First-principles data

- CsKCd2As2 (P-3m1): r²SCAN wavenumber of the lowest-lying optical phonon at the Brillouin zone centre (negative if imaginary) 39.00 1/cm
- barium palladium phosphide BaPd2P4 (I4/mmm): GGA-PBEsol wavenumber of the lowest-lying optical phonon at the Brillouin zone centre (negative if imaginary) 74.62 1/cm
- lithium zinc germanide LiZnGe (F-43m): HSE wavenumber of the lowest-lying optical phonon at the Brillouin zone centre (negative if imaginary) 100.6 1/cm
- ordered GaP0.8Sb0.2 (R3m): PET-MAD-S 1.6 (machine-learned potential) wavenumber of the lowest-lying optical phonon at the Brillouin zone centre (negative if imaginary) 45.02 1/cm
- S2Se4Zr3 (R3), +2% uniaxial strain along [0001], other dimensions held: rVV10 wavenumber of the lowest-lying optical phonon at the Brillouin zone centre (negative if imaginary) 58.23 1/cm
- intermetallic Sc4ZrTiIn6 (I4/mmm): GGA-PBEsol wavenumber of the lowest-lying optical phonon at the Brillouin zone centre (negative if imaginary) 71.44 1/cm
- zirconium ruthenium nitride Zr2RuN3 (P-3m1): PET-OMat-S (machine-learned potential) wavenumber of the lowest-lying optical phonon at the Brillouin zone centre (negative if imaginary) 109.6 1/cm
- cesium iridium selenide CsIrSe2 (P-3m1), on the lattice of CsIrS2: optB86b-vdW wavenumber of the lowest-lying optical phonon at the Brillouin zone centre (negative if imaginary) 71.80 1/cm
- intermetallic Ru2Al3 (I4/mmm): MACE-MPA-0 (machine-learned potential) wavenumber of the lowest-lying optical phonon at the Brillouin zone centre (negative if imaginary) 128.9 1/cm
- alpha-CF4, at 1 GPa: PET-OMAD-S+D3(BJ) (machine-learned potential) wavenumber of the lowest-lying optical phonon at the Brillouin zone centre (negative if imaginary) 37.97 1/cm
- radium tin fluoride RaSnF6 (R-3), at 6 GPa: r²SCAN wavenumber of the lowest-lying optical phonon at the Brillouin zone centre (negative if imaginary) 108.3 1/cm, mean electronic dielectric constant ε_∞ 2.452, n_avg (long-wavelength limit, mean over directions) 1.566, extraordinary minus ordinary refractive index 0.029
- intermetallic SrCa3Cu (Pm-3m): BEEF-vdW wavenumber of the lowest-lying optical phonon at the Brillouin zone centre (negative if imaginary) 50.57 1/cm